compound & space group & system & theory & remark & result \\
\hline
Sc,P co-doped antipolar orthorhombic Pbca Hf0.5Zr0.5O2 with 3.12% Sc and 3.12% P on the cation sites & - & stress-free, one quasi-random Hf15Zr15ScPO64 cell & PBEsol & not checked against measurements & calculated band gap (counting any defect levels) 3.77 eV \\
monoclinic HfO2 & P21/c & Tc on Hf's site, charge 0, spin 3/2, about C1 symmetry, nucleus: Hf with 7 O at 2.04 to 2.22 Å, 3.17 Å from the atom with the most spin & HSE06 & - & net spin on the atom (in its Voronoi cell) 0.002 electrons; net s spin on the atom (in its PAW sphere) 0.001 electrons; net p spin on the atom (in its PAW sphere) 0.001 electrons; net d spin on the atom (in its PAW sphere) 0.001 electrons \\
gaseous PtF5 & - & name: platinum pentafluoride & G0W0@ωB97X-D3(BJ)//ωB97X-D3(BJ) & not checked against measurements & binding energy of occupied level 7 (counted from the highest, with levels of like energy grouped) 15.9 eV; binding energy of occupied level 8 (counted from the highest, with levels of like energy grouped) 16.4 eV; binding energy of occupied level 9 (counted from the highest, with levels of like energy grouped) 16.7 eV; binding energy of occupied level 10 (counted from the highest, with levels of like energy grouped) 18.1 eV; binding energy of occupied level 11 (counted from the highest, with levels of like energy grouped) 18.2 eV; binding energy of occupied level 12 (counted from the highest, with levels of like energy grouped) 19.0 eV \\
reaction Rh(EtCp)(chd)(g) + 2 chd(g) → Rh(s) + 3 C6H6(g) + 7/2 C2H2(g) + 4 H2(g) & - & chd: 1,3-cyclohexadiene & CCSD(T) with measured sublimation enthalpies & - & reaction enthalpy at 298 K 6.95 eV \\